DFT results

Calculations on ZnGa₂SiN₄ (P3m1) with r2SCAN meta-GGA yield a theoretical density of 5.43 g cm⁻³, an E_compound − E_competing phases of 237 meV atom⁻¹ and a cohesive energy (E_coh) of 4.44 eV atom⁻¹.